α-MgAgSb, Al-for-Mg substitution (AlMg), at the defect's most favorable μ limit by r²SCAN with HSE06 band edges (remark: further charges may be stable) → formation energy with Fermi level in mid gap 0.96 eV